According to r²SCAN, Li₂RuSi₃ in R3m has a formation energy of -0.33 eV per atom.

At the r2SCAN, of the electrons alone, at long wavelengths level, defect chalcopyrite Ga₂HgS₄ shows a birefringence of 0.062 and a refractive index of 2.480. In experiments on Ga2HgS4 (I-4), the size of the birefringence is 0.06 (defect chalcopyrite, approximate) and the refractive index is 2.477 (single crystal, at 1076 nm, in the basal plane).

According to isotropic Eliashberg theory in PBEsol, cubic Nb₃Sn has a superconducting temperature by isotropic Eliashberg theory of 20.6 K. As measured, it has a superconducting temperature of 18.05 K (maximum reported value).

According to r2SCAN+rVV10, B₂O₉Si₃ in C2 has a volume of 11.5 Å³ per atom.

According to r²SCAN, Na₃O₄V in Pmn2₁ has a density of 2.60 g/cm³, an energy above competing phases of -82 meV/atom and a cohesive energy of 4.75 eV/atom. In experiments on Na3O4V (cubic), the density is 2.722 g/cm³.

At the LAK level, BaCaSi in Pnma shows a density of 3.41 g/cm³.

At the r²SCAN level, BaHgPd in P6₃/mmc shows a density of 8.50 g/cm³, an energy above competing phases of -19 meV/atom, a cohesive energy of 2.83 eV/atom and a states at Fermi level of 0.38 per eV per atom.

At the PBEsol with the coupling to phonons level, Ba2CuZn in R3m shows a Sommerfeld coefficient γ of 11.17 mJ/(mol K²).

At the r²SCAN level, Li2YSn in F-43m shows a net magnetic moment of 0.00 μB per atom.

At the PBEsol with the coupling to phonons level, Cu₂Se₃Tl₂ in I4/mmm shows a Sommerfeld coefficient γ of 16.18 mJ/(mol K²).

At the r²SCAN level, O₅Ta₂ in I4/mmm shows an electronic permittivity of 4.26, a lowest optical vibration of 39 cm⁻¹, a highest vibration at Γ, with the longitudinal shift of 1040 cm⁻¹, a largest principal refractive index of 2.10 and a largest principal Born charge of Ta of 9.19 e. In experiments on O5Ta2 (phase not stated), the electronic permittivity is 4.84 (refractive index squared).

At the r²SCAN level, CsCl-type CdYb shows a resistivity at 300 K of 11.8 μΩ cm.

According to at 1064 nm, r2SCAN carried to HSE06's gap by Miller's rule, PbMgF4 in Cmc21 (wavelength: 1064) has a phase-matched effective d at 1064 nm in the best direction of 0.31 pm/V, a phase-matched d²/n³ at 1064 nm of 0.02 pm²/V², a powder's d at 1064 nm of 0.27 pm/V and a largest d for like polarisations at 1064 nm of 0.35 pm/V.

According to r²SCAN, As₂RhRu in Pmn2₁ has a net magnetic moment of 0.00 μB per atom.

At the r2SCAN+rVV10 level, CaCl₆Ra₂ in Immm shows a volume of 31.3 Å³ per atom.

According to r2SCAN+rVV10 with independent particles and HSE06's gap, at long wavelengths, ClISi in C2/m has a long-wave birefringence by independent particles of 0.303 and a long-wave refractive index by independent particles of 2.06.